Crystal, System, Functional, Remark, Result
Sc-doped wurtzite Zn₀.₆₇Mg₀.₃₃O with Sc on 4.17% of cation sites and charge-compensating vacancies on 2.08% of cation sites, "cell relaxed to zero stress, single Zn₂₉Mg₁₆Sc₂O₄₈ SQS, lowest-energy polarization inversion path found with no imposed uniformity, 48 f.u.", HSE06 on r²SCAN+rVV10 geometries, not checked against measurements, ferroelectric switching barrier 35.8 meV per formula unit
HfO₂/SiO₂ on s-Si₀.₇₅Ge₀.₂₅(001) (pseudomorphic to Si), "added F atom (bonded to 1 Si at 1.60 Å; 0.4 Å into the amorphous SiO2 from the Si0.75Ge0.25/SiO2 interface at the channel's upper face) at a Si dangling bond (backed by one Ge, one O and one Si) with added F (charge 0; 0.2 Å into the Si0.75Ge0.25 from the Si0.75Ge0.25/SiO2 interface at the channel's upper face) in a stack", r²SCAN ΔSCF on HSE06 geometries, atoms' shifts narrowly missed their lab check; one small model of the interface; the alloy is an ordered stand-in, "F 1s core-level energy below the Si₀.₇₅Ge₀.₂₅ valence band maximum, with one-point calibration to experiment 685.72 eV"
clean monoclinic HfO₂(001) surface, "Cl atom (bonded to Zr) of intact adsorbed ZrCl4, adsorbate coverage of 0.95 per nm²", r²SCAN ΔSCF on r²SCAN+rVV10 geometries, "its lab check passed, but had no case like this; the surface is metastable, as it has a lower form; partly dissociated, with a bond stretched by over 18%; a bond of the surface opens", "Cl 2p3/2 binding energy (referenced to the vacuum level of the adsorbate-free surface, calibrated to one measured line) 203.70 eV"
diamond (carbon), "Zn in an interstitial position, under the most favourable growth conditions for the dopant, Δμ_Zn = 0 eV relative to the elemental phase", r²SCAN with HSE06 band edges, a lower state may be missing; an unsure finite-size correction; not checked against measurements, energy of formation for net charge +2 with the electron chemical potential at the VBM 15.84 eV